Calculated properties

compound	space group	system	method	remark	⁹¹Zr anisotropic hyperfine coupling constant b (A∥ = a + 2b) [MHz]
monoclinic zirconium(IV) oxide	-	F_{i}–Cl_{O} complex, charge -1, spin 1/2, on the O site with 3 Zr at a mean 2.09 Å, about C1 symmetry, nucleus: Zr with 6 O at 2.12 to 2.30 Å and 1 Cl at 2.48 Å, with the most spin	HSE06 hybrid DFT	hardly checked against measurements for such a metal; the orbital term is left out, and may be large; the isotropic part lacks core polarization	11.7
hafnium zirconate	Pc	V_{Zr}–W_{Hf} complex, polar orthorhombic phase, Hf and Zr in alternate (001) planes, charge -3, spin 1/2, about C1 symmetry, nucleus: Zr with 7 O at 2.04 to 2.25 Å, 3.47 Å from the atom with the most spin	PBEsol on HSE06 geometries	hardly checked against measurements for such a metal; the isotropic part lacks core polarization	-0.67